First-principles data

diamond (carbon), Feᵢ, q = +2; r²SCAN + T-matrix (remark: not checked against measurements); lowest phonon scattering resonance frequency (sharp or broad) from phase-shift analysis 6.2 THz
In diffusion along the Σ3 (111)[1-10] symmetric tilt grain boundary in fcc Cu; DFT (r2SCAN) (remark: this method missed its lab check); energy of substitutional In relative to the lowest-energy In configuration there 0.00 eV; energy of the In_Cu–v_Cu pair above the most favourable In configuration there 0.86 eV
gas-phase reaction of Ti(CH₃)Cl₃ with Al(N(CH₃)₂)3 giving Ti(N(CH₃)₂)(CH₃)Cl₂ and Al(N(CH₃)₂)2Cl by ligand exchange; PW6B95-D3(BJ)//ωB97X-D3(BJ) (remark: not checked against measurements); ΔH_rxn at 298 K -32.6 kJ/mol
Nb(CH₃O)Cl₄ + CH₃OH → Nb(CH₃O)₂Cl₃ + HCl (gas-phase protonolysis); transition-state theory with Eckart tunneling on PBE0-D3(BJ)//ωB97X-D3(BJ) (remark: the same calculation in ωB97M-V missed its lab check on rates; overstated, as the saddle lies below the reactants); log10 of the bimolecular rate constant in cm³/(molecule·s) at 100 °C (high-pressure limit) -14.1; log10 of the bimolecular rate constant in cm³/(molecule·s) at 200 °C (high-pressure limit) -14.2; log10 of the bimolecular rate constant in cm³/(molecule·s) at 300 °C (high-pressure limit) -14.2; log10 of the bimolecular rate constant in cm³/(molecule·s) at 400 °C (high-pressure limit) -14.2